Simulation summary

rhombohedral GeSe (No. 166), free-standing 2D crystal, 1-layer / r2SCAN+rVV10 / m_e*: 0.31 m0